* Mg4Ta2WAu5 in P4/mmm, spin-orbit: if heavy: the bands' velocities (r2SCAN, with PBEsol's spin-orbit correction) Drude plasma energy at the r2SCAN level, with any correction for the spin-orbit interaction 5.21 eV